We ran r2SCAN+SOC on Zn$_{15}$CdS$_{10}$Te$_{6}$ [P3m1, #156] (pair in the far arrangement) (remark: doubtful: it includes the strain energy of another functional's geometry) and found that its interaction energy of the pair (negative for attraction) is -0.047 eV.
We ran r2SCAN+D3(BJ) on Be$_{13}$AsTe$_{12}$ [P1, #1] (close dopant pair) (remark: doubtful) and found that its interaction energy of the pair (negative for attraction) is 0.065 eV.